{"formula": "orthorhombic BVO(010)", "case": "against: water", "xc": "HSE06, as a correction to r2SCAN", "ionization energy (HSE06) [eV]": 8.18, "EA (HSE06) [eV]": 4.45}
{"formula": "cubic Hf7OsO16", "sg": "Fm-3m", "xc": "r2SCAN meta-GGA", "E_f [eV atom⁻¹]": -3.33}